First-principles data

SiHCl adsorbed on Si-terminated tetragonal MoSi2(112); RPBE//rev-vdW-DF2 (remark: the same calculation in rev-vdW-DF2 missed its lab check); E_form (ref. SiH₄(g), HCl(g), H₂(g)): -0.90 eV
hydrogen-occupied oxygen vacancy (one H) in amorphous InGaZnO₄, mean over sites, EF = E_CBM, vs. ½O₂ and ½H₂; HSE06 (relaxed in HSE06) (remark: a learned potential made the glass; not checked against measurements); formation energy at charge +1: 3.13 eV
atomic Ru adsorbed on Ru(0001) precovered with 23.6 B per nm², 1.02 nm² cell; RPBE//rev-vdW-DF2 (remark: the same calculation in rev-vdW-DF2 missed its lab check on clean surfaces; the layer has a lower arrangement that the search missed; the search may have missed a lower arrangement of the layer); ΔE_form vs. Ru(s): -0.36 eV; coverage-induced change in adsorption energy from the clean surface (positive if weaker): -1.59 eV
Pt(cyclo[CCHCHCHCH])(CH3)3 adsorbed on Si-terminated PtSi(011) (axes b < a < c); rev-vdW-DF2 (remark: this method missed its lab check); E_f [reference phases: Pt(s), CH₄(g), H₂(g)]: 7.60 eV
CCHCHCHC adsorbate on Mo₃Si(110), Si-terminated; rev-vdW-DF2 (remark: this method missed its lab check); E_form using CH₄ gas and H₂ gas as references: 6.04 eV
TiSi₂ (titanium disilicide) (Fddd, no. 70), neutral vacancy on the Ti sublattice (VTi), Δμi ≤ 0 and vacancy E_f ≥ 0 as the only bounds on the rich limits, no limits from other compounds; r²SCAN (remark: not checked against measurements); formation energy under Ti-rich conditions: 4.16 eV; formation energy under Si-rich conditions: 2.57 eV
Al(N(CH3)2)(CH3) adsorbed on Al/Sc-terminated Al3Sc(111); RPBE//rev-vdW-DF2 (remark: the same calculation in rev-vdW-DF2 missed its lab check); formation energy ΔEf with respect to solid aluminum and gaseous CH₄, NH₃ and H₂: 2.14 eV
cyclo[CH(SiCl2)CHCHCHCH] adsorbed on Si-terminated NbSi2(10-12); r²SCAN+rVV10//rev-vdW-DF2 (remark: the same calculation in rev-vdW-DF2 missed its lab check); formation energy referenced to gas-phase HCl, SiH₄, CH₄ and H₂: 3.21 eV
Ru(PF₃)₂ adsorbate on RuAl(100), Al-terminated; r²SCAN+rVV10//rev-vdW-DF2 (remark: the same calculation in rev-vdW-DF2 missed its lab check); formation energy ΔEf with respect to solid ruthenium and gaseous HF, PH₃ and H₂: -5.79 eV
O interstitial in amorphous In₂O₃, at a site where it rests at charge 0 as a peroxide ion, with O bonded to In at 2.13 Å, In at 2.32 Å, and O bonded to In at 2.18 Å, In at 2.20 Å, In at 2.47 Å, Fermi level at the conduction band minimum, against ½O2; HSE06 (relaxed in HSE06) (remark: a learned potential made the glass; not checked against measurements, and a related check on crystals missed; one site in one model); formation energy at charge 0: 1.19 eV; formation energy at charge -1: 0.08 eV; formation energy at charge -2: -0.81 eV
CH on the (111) surface of copper; RPBE//rev-vdW-DF2 (remark: the same calculation in rev-vdW-DF2 missed its lab check); E_form using CH₄ gas and H₂ gas as references: 2.80 eV
BBr on the (110) surface of molybdenum; r²SCAN+rVV10//rev-vdW-DF2 (remark: the same calculation in rev-vdW-DF2 missed its lab check); E_form (ref. BH₃(g), HBr(g), H₂(g)): -2.61 eV
Cl on O's site in amorphous In-Ga-Zn oxide (In:Ga:Zn = 1:4:1), at an O site originally bonded to Ga at 1.82 Å, Zn at 1.96 Å, In at 2.08 Å, Fermi level at the conduction band minimum, against ½Cl2 and ½O2; DD-PBE0 (remark: a learned potential made the glass; not checked against measurements; one site in one model); formation energy at charge +1: 2.67 eV
hydrogen interstitial near the heterointerface of an amorphous Hf₀.₅Zr₀.₅O₂ film on amorphous SiO₂, within amorphous Hf₀.₅Zr₀.₅O₂, 0.1 Å off interface 1, attached to 1 O in charge state q = +1, to 1 Hf in charge state q = -1, electron chemical potential at the VBM of a-Hf₀.₅Zr₀.₅O₂, H₂ molecules as reference; HSE06 (remark: one site in one model; includes a wider rearrangement of the stack; not converged with the cell's size; not checked against measurements); formation energy of the defect with charge q = -1: 4.17 eV
Co(CH3CH(CH3)NCHCNCH(CH3)CH3) adsorbed on Co/Si-terminated CoSi(100) precovered with 12.8 Si per nm², supercell area of 1.56 nm²; optB88-vdW//rev-vdW-DF2 (remark: the same calculation in rev-vdW-DF2 missed its lab check on clean surfaces); formation energy ΔEf with respect to solid cobalt and gaseous CH₄, NH₃ and H₂: 5.56 eV; coverage-induced change in adsorption energy from the clean surface (positive if weaker): -0.40 eV
chlorine substituting for oxygen in amorphous indium zinc oxide with In:Zn = 1:5, on a fourfold O site with Zn (1.98, 2.01 Å) and In (2.16, 2.23 Å) neighbors in the pristine host, Fermi energy at the conduction band edge, with respect to ½Cl₂ and ½O₂; HISS (remark: a learned potential made the glass; not checked against measurements; one site in one model); formation energy at charge +1: 1.50 eV